DFT results

We ran r²SCAN+rVV10 on the etch step (*CH2)2(*O)SiF + H(g) → (*CH2)(*O)SiF• + *CH3 (H• breaking the Si-C back bond, from the C side; CH2 in place of two of the site's O neighbours) on α-cristobalite SiO$_2$(101) with a single-silanol density of 4.9 × 10^14 cm⁻² (simulation cell with a 1.63 nm² cross-section parallel to the surface) (remark: not checked against measurements; the product probably lies well above its usual form) and found that its ΔE from the separated reactants to the product is -0.28 eV. We ran DFT-HSE06 on the vacancy–gallium complex (Va$_\text{Zn}$–Ga$_\text{Zn}$) in wurtzite zinc oxide in P6$_3$mc (q = +1, S = 1, approx. Cs point group) and found that its net spin magnetization summed over all Ga sites is 0.00 electrons, its net spin magnetization summed over all O sites is 1.96 electrons and its net spin magnetization summed over all Zn sites is 0.04 electrons. When ferroelectric orthorhombic (Pca2_1) Hf$_{0.5}$Zr$_{0.5}$O$_2$(001) sandwiched between IrAl(110) electrodes under short-circuit conditions (8 cation planes thick, ordered alloy, CsCl-type IrAl strained to fit the film, abrupt single-domain model, polarization counted from cubic fluorite, planes counted from the interface that the polarization points away from) is calculated with r²SCAN+rVV10 (remark: not checked against measurements), the out-of-plane polar offset Δz(cation–anion) at cation plane 2 is 0.28 Å, the out-of-plane polar offset Δz(cation–anion) at cation plane 3 is 0.30 Å, the out-of-plane polar offset Δz(cation–anion) at cation plane 4 is 0.30 Å, the out-of-plane polar offset Δz(cation–anion) at cation plane 5 is 0.30 Å, the out-of-plane polar offset Δz(cation–anion) at cation plane 6 is 0.31 Å and the out-of-plane polar offset Δz(cation–anion) at cation plane 7 is 0.32 Å. We ran HSE06 ΔSCF on r²SCAN geometries on the vacancy–carbon complex (Va$_\text{O}$–C$_\text{O}$) in bixbyite indium oxide in Ia$\bar{3}$ (charge 0, atom: In with 4 O at 2.09 to 2.31 Å and 1 C at 2.12 Å, 2.1 Å from the defect) (remark: such values missed their lab check, which had only other elements) and found that its In 3d core-level shift relative to the same site in the perfect crystal is -0.41 eV and its In 3d binding energy minus its site-averaged value in the defect-free lattice is -0.40 eV. When pyridine adsorbed on GaN(0001), with NH2 on three in four of the top Ga atoms and NH3 on the rest (coverage 0.95 per nm², intact) is calculated with rev-vdW-DF2//r²SCAN+rVV10 (remark: not checked against measurements; the slab has an unscreened polarization field), the E$_{ads}$ (negative for stable adsorption) is -0.43 eV. When P substituting for Si at the (011) twin boundary in MnP-type NiSi (3.01 solute atoms per nm²) is calculated with DFT-r2SCAN, the shortest P–Ni interatomic distance is 2.19 Å, the shortest P–Si interatomic distance is 2.63 Å, the Bader charge of the P solute is -0.34 e and the GB expansion along the plane normal, referenced to the clean GB is 0.02 Å. When an O atom (bonded to 1 In and 3 Zn; 2.84 Å from the defect) at interstitial H (charge -1; as a hydroxyl; nearest metals Zn at 2.5 Å, Ga at 2.7 Å, Zn at 2.7 Å, In at 2.8 Å and Zn at 2.8 Å) in amorphous InGaZnO4 is calculated with HSE06 on r²SCAN geometries (remark: such values missed their lab check; a learned potential made the glass; metals trap two of the electrons, and in HSE06 such forms are almost never as stable as charge +1; includes a lasting rearrangement of the glass), the ¹⁷O C_Q is 1.28 MHz. We ran rev-vdW-DF2//r²SCAN+rVV10 on the reaction Ru(C6H6)(chd) → C12H13Ru* + H* (by C-H scission; Ru(C6H6)(chd) = (benzene)(1,3-cyclohexadiene)ruthenium) at a full inhibitor layer of butanethiol (bound by BuSH → C4H9S* + ½ H2; 5.7 per nm²), less one molecule per cell, on bare Ru(0001) (1.57 nm² cell) (remark: not checked against measurements; an unconfirmed saddle) and found that its TS energy relative to separated reactants is 1.17 eV, its E$_{TS}$ − E$_{IS}$, with the adsorbed state as initial state (IS) is 1.72 eV and its shift of the transition-state energy by the inhibitor, inhibited less uninhibited surface, each at its best site is 3.79 eV.